With r²SCAN-D4//ωB97X-D3(BJ), we obtain for electron-impact cracking of HfCl3(OSiH3) gas to HfCl3⁺ + SiH3O + 2e⁻ (remark: not checked against measurements) a thermochemical threshold energy at 0 K of 13.70 eV.
Calculations on the dissociative (e,2e) reaction of gas-phase SnOI2 leading to neutral SnOI and the I⁺ ion with ωB97M-V//ωB97X-D3(BJ) (remark: not checked against measurements) yield a thermochemical threshold energy at 0 K of 11.96 eV.
Calculations on the gas-phase dissociative ionization e⁻ + Rh(thd)(CO)2 → Rh(CO)2 + thd⁺ (rearranged) + 2 e⁻ (thd: 2,2,6,6-tetramethyl-3,5-heptanedionato) with PBE0-D3(BJ)//ωB97X-D3(BJ) (remark: not checked against measurements) yield a thermochemical threshold energy at 0 K of 10.27 eV.
With ωB97M-V//ωB97X-D3(BJ), we obtain for the gas-phase ion-pair formation e⁻ + AlMe(NiPr2) → AlMe⁺ + NiPr2⁻ + e⁻ (remark: not checked against measurements) a thermochemical threshold energy at 0 K of 9.15 eV.
Calculations on the gas-phase dissociative ionization e⁻ + CCl2BrI → CCl2I + Br⁺ + 2 e⁻ with PBE0-D3(BJ)//ωB97X-D3(BJ) yield a thermochemical threshold energy at 0 K of 13.87 eV.
With B2GP-PLYP-D3(BJ)//ωB97X-D3(BJ), we obtain for the gas-phase dissociative electron attachment e⁻ + Mo(iPrCp)2H2 → Mo(iPrCp)2H⁻ + H (remark: not checked against measurements) a thermochemical threshold energy at 0 K of 1.96 eV.
Calculations on the gas-phase dissociative electron attachment e⁻ + RuO2Br2 → RuOBr2 + O⁻ with PBE0-D3(BJ)//ωB97X-D3(BJ) (remark: not checked against measurements; a ground state's spin is unsure) yield a thermochemical threshold energy at 0 K of 2.36 eV.
Calculations on the gas-phase dissociative ionization e⁻ + GeCl2(PMe3) → GeCl2⁺ + PMe3 + 2 e⁻ with B2GP-PLYP-D3(BJ)//ωB97X-D3(BJ) (remark: not checked against measurements) yield a thermochemical threshold energy at 0 K of 11.30 eV.
With PBE0-D3(BJ)//ωB97X-D3(BJ), we obtain for the gas-phase dissociative electron attachment e⁻ + NiHBr → NiH⁻ + Br (remark: not checked against measurements; a ground state's spin is unsure) a thermochemical threshold energy at 0 K of 2.47 eV.
With B2GP-PLYP-D3(BJ)//ωB97X-D3(BJ), we obtain for the gas-phase dissociative electron attachment e⁻ + SnCl2(OH) → SnCl2⁻ + OH (remark: not checked against measurements) a thermochemical threshold energy at 0 K of 0.20 eV.
Calculations on the C6H6⁺ + Mo(CO)3 + 2e⁻ fragmentation channel of gas-phase Mo(C6H6)(CO)3 under electron impact with ωB97M-V//ωB97X-D3(BJ) (remark: not checked against measurements) yield a thermochemical threshold energy at 0 K of 11.73 eV.
Calculations on the gas-phase dissociative ionization e⁻ + TeCl(SMe) → Te(SMe) + Cl⁺ + 2 e⁻ with CCSD(T)//ωB97X-D3(BJ) (remark: not checked against measurements) yield a thermochemical threshold energy at 0 K of 15.48 eV.